Calculations on rhombohedral Bi2Sb2Te3 (R-3m) with HSE06 (remark: doubtful: it includes the strain energy of another functional's geometry) yield a formation energy of -0.09 eV per atom. With rev-vdW-DF2, we obtain for rhombohedral Sb2S2Se (R-3m) a formation energy of -0.30 eV per atom. With PBEsol, we obtain for triclinic SrCa3SiGe (P1) a formation energy of -0.56 eV per atom. Calculations on tetragonal barium cobalt copper nitride (Ba2CoCuN) (P4/mmm) with LDA yield a formation energy of -0.40 eV per atom. Calculations on monoclinic niobium vanadium oxide (Nb3VO10) (Pm) with r2SCAN yield a formation energy of -2.76 eV per atom. With HSE06, we obtain for tetragonal Sr-Cu compound Sr5Cu (P4/mmm) a formation energy of 0.04 eV per atom. Calculations on tetragonal BaCoS2 (P4/nmm) with WC (remark: doubtful: it includes the strain energy of another functional's geometry) yield a formation energy of -1.29 eV per atom. With r2SCAN+rVV10, we obtain for trigonal K3BiAs6Se12 (P-3) (remark: doubtful: it includes the strain energy of another functional's geometry) a formation energy of -0.49 eV per atom. Calculations on Mg4Pt2PdAg (R-3m) with rev-vdW-DF2 yield a formation energy of -0.63 eV per atom. Calculations on MgMn2GeO6 (R3) with r2SCAN (remark: not the ground state) yield a formation energy of -2.23 eV per atom. Calculations on monoclinic Ni-Sn compound Ni5Sn (C2/m) with PBEsol yield a formation energy of -0.11 eV per atom. Calculations on tetragonal barium niobium oxide (BaNb4O6) (P4/mmm) with r2SCAN+rVV10 (remark: doubtful: it includes the strain energy of another functional's geometry) yield a formation energy of -2.77 eV per atom. With SCAN, we obtain for cubic La-Ru-Sn compound La3RuSn (Pm-3m) a formation energy of -0.57 eV per atom. With PET-OMAD-S (machine-learned potential), we obtain for orthorhombic Hf3BN2 (Immm) a formation energy of -1.55 eV per atom. With HSE06+D3(BJ), we obtain for hexagonal TaRe3Se6Te2 (P-6m2) (remark: doubtful: it includes the strain energy of another functional's geometry) a formation energy of -0.15 eV per atom. With HSE06, we obtain for Hf2Cu2SnSiAs2 (P-4m2) a formation energy of -0.52 eV per atom. Calculations on orthorhombic Zr-Pb compound ZrPb (Cmcm) with TM (remark: doubtful: it includes the strain energy of another functional's geometry) yield a formation energy of -0.15 eV per atom. With PBEsol, we obtain for monoclinic ZnScAlSe2Te2 (C2) a formation energy of -0.73 eV per atom. With PET-OMAD-S (machine-learned potential), we obtain for monoclinic Au2In2Te3S (C2) a formation energy of -0.18 eV per atom. Calculations on trigonal Ag-Au-Cu-In compound AgAuCu3In (P-3m1) (P-3m1 ordering, 100% unlike pairs) with r2SCAN yield a formation energy of 0.00 eV per atom. Calculations on orthorhombic Mg3Zn2Se2Te3 (Imm2) with PET-OMat-S (machine-learned potential) yield a formation energy of -0.79 eV per atom. Calculations on SrAlBi2 (P4/mmm) with HSE06 yield a formation energy of -0.30 eV per atom. Calculations on orthorhombic Nb3VO8F4 (Pmm2) with HSE06 yield a formation energy of -2.86 eV per atom. With HSE06, we obtain for Ba6Zn2AgIn3 (Immm) a formation energy of -0.30 eV per atom.